crystal	case	functional	remark	Ga 2p binding energy minus its mean value in the defect-free film (averaged over 8 Ga sites) [eV]	minimum Ga 2p core-level binding-energy shift over 8 Ga sites (relative to the Ga mean in the defect-free film) [eV]	highest Ga 2p core-level shift among 8 Ga sites, relative to the mean Ga 2p binding energy of the defect-free film [eV]	Ga 2p XPS BE shift variability between sites where the probed atom is Ga (1 SD, n = 8) [eV]
amorphous Ga2O3	nearest metal to an H on metal at an O vacancy holding two H (charge 0)	r2SCAN ΔSCF	not checked against measurements; a learned potential made the glass	0.07	-0.40	0.60	0.32